Computed values

r2SCAN gives fluorite-type nickel disilicide (remark: not checked against measurements) an electron-phonon coupling constant λ of 0.275, a transport electron-phonon coupling constant λ_tr of 0.313 and a logarithmic average phonon energy ω_log of 19.9 meV.
DD-PBE0 on HSE06 geometries predicts that a Cu interstitial defect paired with C replacing Si in α-quartz silica (P3_221) (charge 0, spin 1/2, about C2 symmetry, nucleus: O with 2 Si at 1.61 Å, 3.14 Å from the atom with the most spin, mean of 2 alike) has an isotropic ¹⁷O hyperfine coupling a of -0.91 MHz, an axial ¹⁷O hyperfine coupling b (A∥ = a + 2b) of -0.57 MHz, a quadrupole coupling eQVzz/h of ¹⁷O of -5.54 MHz and a net spin on the atom (in its Voronoi cell) of 0.003 electrons.
PBEsol ΔSCF on r2SCAN+rVV10 geometries gives a surface O atom (bonded to H and Al, and to W of the adsorbate; donating an H bond to O; 0.5 Å above the adsorbate-free surface's top heavy atom) beside intact adsorbed WF6 on hydroxylated (0001) surface of α-Al2O3 with a bridging OH density of 15.3 nm⁻² (at a coverage of 0.73/nm²) (remark: its lab check passed, but had no case like this; a bond of the surface opens) a core-level O 1s binding energy (from the vacuum level of the adsorbate-free surface, calibrated to one measured line) of 536.50 eV and a core-level O 1s binding-energy shift (relative to the substrate's own line) of 2.16 eV.
r2SCAN+rVV10 predicts that 1L-SnTe in the SnS-type phase (strain: +1% biaxial, structure: nonpolar, lattice: as in the polar phase) (remark: not checked against measurements) has an energy relative to the polar form of 28.89 meV per 4-atom cell.
ωB97M-V//PBE0-D3(BJ) predicts that the gas-phase reaction PH2(iBu) → PH2 + iBu has a bond dissociation enthalpy at 298 K of 296.6 kJ/mol, a Gibbs energy of reaction at 298 K and 1 bar of 245 kJ/mol, a Gibbs energy of reaction at 500 K and 1 bar of 208 kJ/mol and a Gibbs energy of reaction at 700 K and 1 bar of 172 kJ/mol.
PBEsol (partly with r2SCAN force constants) + T-matrix and Boltzmann transport predicts that V on In's site in ZnInGaO4 (R3m) (ordered model, charge +2, no free-carrier scattering, 1e20 defects/cm³, averaged over directions) (remark: the same calculation in r2SCAN missed its lab check on dopants that give free carriers; the change in the bonds probably reaches beyond the atoms calculated; the real, disordered material conducts heat much less well) has a lattice thermal conductivity at 300 K (with only the defect's mass change) of 22.2 W/(m K).
optB88-vdW//r2SCAN+rVV10 gives the reaction aniline → NHPh* + H* (by N-H scission, with the H going to the surface's O) on (2×1)-O/W(110) with 1/2 ML of O at 3-fold sites (supercell area of 1.13 nm²) (remark: r2SCAN+rVV10 missed its lab check on barriers) an activation barrier (from the adsorbed state) of 0.91 eV and a transition-state energy (relative to the separated reactants) of -0.40 eV.
DD-PBE0 gives N occupying the oxygen site in a-In2O3 (remark: a learned potential made the glass; not checked against measurements, and a related check on crystals missed) a standard deviation over sites of the transition level (+1/-1) of 0.24 eV and a standard deviation over sites of the transition level above valence band (+1/-1) of 0.27 eV.
HSE06 predicts that a-Al2O3/a-In3GaZn2O8 interface with a nearby oxygen vacancy (2.6 Å from interface 1 in a-In3GaZn2O8, coordinated by 3 In and 1 Zn, E_F at the a-In3GaZn2O8 VBM, chemical potential referenced to O2 molecules) (remark: one site in one model; the defect moves or rebonds away from this site; a lower structure may be missing; not checked against measurements) has a formation energy (charge +2) of -0.95 eV.
LC-ωPBE-D3(BJ)/SMD//B3LYP-D4 gives rupture of the Si–O linkage of SiF3-OSi(OH)3 (a molecular model of SiO2) in water on attack by HO2⁻ (whose O–O linkage stays intact) (explicit solvation by 3 further H2O, 1 mol dm⁻³ etchant, associative mechanism as an alternative to the lowest route found) (remark: this method missed its lab check; the vibrations don't confirm a saddle) a Gibbs energy barrier at 25 °C (largest rise from the reactants or any minimum reached first) of 55.4 kJ/mol.
r2SCAN gives an O interstitial defect paired with a H interstitial defect in diamond cubic silicon (Fd-3m) (charge -1, Cs symmetry, local vibrational mode: the 5th highest of 5, mostly of atoms other than the defect's H and O) an isotope shift of the harmonic wavenumber (¹⁸O in place of ¹⁶O at the defect's O) of -1.2 cm-1.
HSEsol gives a missing Zn atom paired with Si replacing Zn in wurtzite zinc oxide (charge-state-specific ground-state geometry) (remark: not checked against measurements) a lowest principal value of the elastic dipole (positive if it expands the crystal) (charge 0) of -4.0 eV, a middle principal value of the elastic dipole (positive if it expands the crystal) (charge 0) of -3.2 eV and a highest principal value of the elastic dipole (positive if it expands the crystal) (charge 0) of -0.6 eV.
PBE0-D3(BJ)//ωB97X-D3(BJ) predicts that the gas-phase dissociative ionization e⁻ + GeMe2(SiH3) → GeMe2 + SiH3⁺ + 2 e⁻ (remark: not checked against measurements; a structure keeps a stray imaginary mode) has a thermochemical threshold energy at 0 K of 10.23 eV.
r2SCAN+rVV10 predicts that a vacuum-separated HfO2 (101) slab containing 6 cation planes and constructed from the tetragonal structure (space group P42/nmc) (indexed on a 3.6 × 3.6 × 5.2 Å cell, bare, doped with 1 Al for Hf and 1 interstitial H per 45 Å² cell, dopants in the middle layers) (remark: not checked against measurements; the doped film is only metastable) has a solution energy (taking up corundum and H2O and giving off monoclinic HfO2) of 1.143 eV per Al and a magnitude of the change on doping in the vacuum-level step of 0.04 eV.
CCSD(T)//ωB97X-D3(BJ) gives gaseous BuPO3H2 (name: butylphosphonic acid) (remark: not checked against measurements; more diffuse functions might bind the anion more; the ion is at best metastable) an adiabatic electron affinity of -0.12 eV and an anion vertical detachment energy of 0.26 eV.
ωB97M-V/SMD//B3LYP-D4 with no outer waters gives [SnF(H2O)3]⁺ in aqueous solution (distorted seesaw, singlet) an intrinsic atomic orbital charge on Sn of 1.26 e, an intrinsic atomic orbital charge on the F ligand of -0.70 e, a mean intrinsic atomic orbital charge per water ligand of 0.15 e and an intrinsic atomic orbital charge on the most positive H of 0.439 e.